DFT results

Calculations on an H atom (of a hydroxyl; nearest O at 0.969 and 2.18 Å; its O has Ga at 1.95 Å (which has 4 O), In at 2.24 Å (6 O), In at 2.57 Å (5 O)) at interstitial H (charge +1; as a hydroxyl; nearest metals Ga at 2.5 Å, In at 2.6 Å, In at 2.8 Å, Zn at 2.8 Å and Ga at 2.8 Å) in am-InGaZnO₄ with DFT (r2SCAN) (remark: such values missed their lab check, which had only other elements; a learned potential made the glass) yield a quadrupole coupling C_Q of ²H of 0.289 MHz and a field-gradient asymmetry η of 0.03.